Computed values

We ran r²SCAN+rVV10 on ordered SrTe0.8S0.2 [I4/mmm] and found that its effective mass of holes in the a–b plane is 0.47 m0 and its hole effective mass along c is 3.8 m0.

We ran r²SCAN+U+rVV10 on Tl3In3CrCl8 [C2/m] and found that its distance to the convex hull is 93 meV/atom, its ρ is 4.39 g/cm3 and its formation enthalpy with spin-orbit coupling is -1.000 eV atom⁻¹.